DFT results

Ti5Zn2GaN2 (P-6m2), partner: Cu(111) | r2SCAN+rVV10 | work of adhesion to Cu(111) by r2SCAN+rVV10: 3.80 J/m² | wetting ratio with Cu(111) by r2SCAN+rVV10: 1.02
B4TaZr (P6/mmm), partner: Cu(111), face: (0 0 1) | r2SCAN+rVV10 | work of adhesion to Cu(111) by r2SCAN+rVV10: 4.14 J/m²
AlC5Hf4Ta2 (P6_3/mmc) | r2SCAN+rVV10 | work of adhesion to Cu(111) by r2SCAN+rVV10: 4.19 J/m²
Pr3Ir7Ga2 (R-3m), partner: Cu(111) | r2SCAN+rVV10 | work of adhesion to Cu(111) by r2SCAN+rVV10: 1.95 J/m² | wetting ratio with Cu(111) by r2SCAN+rVV10: 0.52 | energy of the interface with Cu(111) by r2SCAN+rVV10: 2.08 J/m²
SiTi2 (I4/mcm), partner: Cu(111) | r2SCAN+rVV10 | work of adhesion to Cu(111) by r2SCAN+rVV10: 4.02 J/m² | wetting ratio with Cu(111) by r2SCAN+rVV10: 1.08
C2Ta2Zr (Immm) | r2SCAN+rVV10 | work of adhesion to Cu(111) by r2SCAN+rVV10: 3.67 J/m² | wetting ratio with Cu(111) by r2SCAN+rVV10: 0.99
PrCdGa (P-62m) | r2SCAN+rVV10 | work of adhesion to Cu(111) by r2SCAN+rVV10: 2.66 J/m² | wetting ratio with Cu(111) by r2SCAN+rVV10: 0.71
C2Hf3In MAX phase, partner: Cu(111) | r2SCAN+rVV10 | work of adhesion to Cu(111) by r2SCAN+rVV10: 4.19 J/m² | wetting ratio with Cu(111) by r2SCAN+rVV10: 1.13
CoNb8Si3 (P4/mcc), partner: Cu(111) | r2SCAN+rVV10 | work of adhesion to Cu(111) by r2SCAN+rVV10: 4.16 J/m² | wetting ratio with Cu(111) by r2SCAN+rVV10: 1.12
CoSi2V5 (P-4m2), partner: Cu(111) | r2SCAN+rVV10 | work of adhesion to Cu(111) by r2SCAN+rVV10: 3.49 J/m² | wetting ratio with Cu(111) by r2SCAN+rVV10: 0.94